Q: What does vdW-DF-cx give for Ta3WC4 (space group Pmmm)?
A: The density of electronic states g(E) within roughly 0.2 eV on either side of the Fermi level is 0.358 states/eV per atom.

Task: estimate the PBE result for TiHfCN (space group R-3m).
Answer: density of electronic states g(E) within roughly 0.2 eV on either side of the Fermi level 0.311 states/eV per atom

Q: What does PBEsol give for hcp rubidium (space group P63/mmc)?
A: The density of electronic states g(E) within roughly 0.2 eV on either side of the Fermi level is 0.895 states/eV per atom, the modulus of rigidity (Hill average) is 1.09 GPa, the E_VRH is 2.92 GPa, the C11 is 4.74 GPa, the C12 is 2.84 GPa and the C13 is 1.50 GPa.
Experimentally, Rb (bcc, Im-3m) has a shear modulus of 0.91 GPa (298 K) and a Young's modulus of 2.35 GPa (298 K).

Q: What does PBE give for Co2CuAl2 (space group R-3m) (-3.6% biaxial strain in the (0001) plane)?
A: The density of electronic states g(E) within roughly 0.2 eV on either side of the Fermi level is 1.118 states/eV per atom, the spin polarisation near the Fermi level is -55.47 % and the largest on-site spin moment is 1.263 μ_B.

Task: estimate the vdW-DF-cx result for B2 TaMo (under biaxial strain of +1.5% in the (111) plane).
Answer: density of electronic states g(E) within roughly 0.2 eV on either side of the Fermi level 0.602 states/eV per atom, mean magnitude of the group velocity on the Fermi surface 7.842 10⁵ m/s, E_strained − E_unstrained 7.780 meV per atom and avg. in-plane stress (+ = tension) 4.947 GPa

Q: What does PBEsol give for PtCo2NiB4 (space group Pm)?
A: The density of electronic states g(E) within roughly 0.2 eV on either side of the Fermi level is 0.520 states/eV per atom.

Q: What does r2SCAN give for TiWSi4 (space group Amm2) (-3.6% uniaxial strain along [001])?
A: The density of electronic states g(E) within roughly 0.2 eV on either side of the Fermi level is 0.441 states/eV per atom, the E_strained − E_unstrained is 12.16 meV per atom and the σ_uniaxial (tensile > 0) is -8.573 GPa.

Task: estimate the rev-vdW-DF2 result for MnPTe3 (space group C2/m) (ε_biax = -3% in the (001) plane, all other strains zero).
Answer: density of electronic states g(E) within roughly 0.2 eV on either side of the Fermi level 0.491 states/eV per atom, largest on-site spin moment 2.172 μ_B, E_strained − E_unstrained 13.94 meV per atom and avg. in-plane stress (+ = tension) -2.986 GPa

Task: estimate the WC result for La2FeAlO6 (space group P4/mmm).
Answer: density of electronic states g(E) within roughly 0.2 eV on either side of the Fermi level 0.253 states/eV per atom and spin polarisation near the Fermi level -56.10 %

Q: What does PBEsol give for Au4PbGeP4 (space group Amm2)?
A: The density of electronic states g(E) within roughly 0.2 eV on either side of the Fermi level is 0.333 states/eV per atom.

Q: What does rev-vdW-DF2 give for BaSiN2 (space group P-6m2)?
A: The density of electronic states g(E) within roughly 0.2 eV on either side of the Fermi level is 0.437 states/eV per atom and the mean magnitude of the group velocity on the Fermi surface is 5.609 10⁵ m/s.

Task: estimate the r2SCAN result for B2 HfOs (under biaxial strain of +2% in the (111) plane).
Answer: density of electronic states g(E) within roughly 0.2 eV on either side of the Fermi level 0.126 states/eV per atom

Q: What does PBEsol give for BTaC2 (space group P3m1) (using the BVC2 cell parameters)?
A: The density of electronic states g(E) within roughly 0.2 eV on either side of the Fermi level is 0.353 states/eV per atom.

Task: estimate the PBEsol result for HfTi2NbN4 (space group P4mm) (+0.75% biaxial strain in the (100) plane).
Answer: density of electronic states g(E) within roughly 0.2 eV on either side of the Fermi level 0.400 states/eV per atom, E_strained − E_unstrained 1.923 meV per atom and avg. in-plane stress (+ = tension) 4.252 GPa

Task: estimate the WC result for CoNiSi (space group F-43m) (using the PtNiSi cell parameters).
Answer: density of electronic states g(E) within roughly 0.2 eV on either side of the Fermi level 1.861 states/eV per atom, mean magnitude of the group velocity on the Fermi surface 1.717 10⁵ m/s, spin polarisation near the Fermi level -72.41 % and largest on-site spin moment 1.684 μ_B

Q: What does PBE give for Mn2FePtPd4 (space group Pmm2) (remark: not the ground state)?
A: The density of electronic states g(E) within roughly 0.2 eV on either side of the Fermi level is 0.806 states/eV per atom, the spin polarisation near the Fermi level is -31.81 % and the largest on-site spin moment is 3.869 μ_B.